At the r2SCAN level, Co2Ir3Pt2 (Cmmm) shows a formation enthalpy of 0.00 eV atom⁻¹.
According to r2SCAN+rVV10, Hf4PTe5 (C2/m) has a formation enthalpy of -1.04 eV atom⁻¹.
At the r2SCAN level, K4Ti2(O2)2F8·H2O (C2/c) shows a formation enthalpy of -2.65 eV atom⁻¹.
At the r2SCAN+rVV10 level, orthorhombic Ba2ScInTe5 (#36) shows a formation enthalpy of -1.49 eV atom⁻¹.
According to r2SCAN+rVV10, rhombohedral K2HgBrCl3 (#166) has a formation enthalpy of -1.55 eV atom⁻¹.
According to r2SCAN+rVV10, monoclinic K2Tl2Te2S (#12) has a formation enthalpy of -0.71 eV atom⁻¹.
At the r2SCAN+rVV10 level, hexagonal ordered ZrI1.5Br1.5 (#189) shows a formation enthalpy of -1.34 eV atom⁻¹.
According to r2SCAN+rVV10, tetragonal Cs4HTeI (#107) has a formation enthalpy of -1.13 eV atom⁻¹.
At the r2SCAN level, HfPSe (Immm) shows a formation enthalpy of -1.24 eV atom⁻¹.
At the r2SCAN level, tetragonal Y5Rh4Au (#123) shows a formation enthalpy of -0.88 eV atom⁻¹.
According to r2SCAN, tetragonal Hf4NbPd3 (#123) has a formation enthalpy of -0.46 eV atom⁻¹.
At the r2SCAN level, orthorhombic V5Mn6Si (#65) shows a formation enthalpy of -0.29 eV atom⁻¹.
At the r2SCAN level, Hf6BP2 (P-62m) shows a formation enthalpy of -0.90 eV atom⁻¹.
At the r2SCAN+U+rVV10 level, monoclinic RbMn2Br6 (#12) shows a formation enthalpy of -1.22 eV atom⁻¹.
At the r2SCAN level, cubic TiWMn2 (#225) shows a formation enthalpy of -0.08 eV atom⁻¹.
According to r2SCAN+rVV10, trigonal Ce3SbSe2 (#164) has a formation enthalpy of -1.87 eV atom⁻¹.